Compound & Symmetry & Theory & Remark & Enthalpy of mixing ΔH_mix from the C2/m end members TaNb3O8 and TaV3O8 [meV per atom] \\
\hline
TaNbV2O8 & P-1 & CHGNet 0.3.0 (machine-learned potential) & doubtful: the cell and its end members may not have kept one structure & -103.2 \\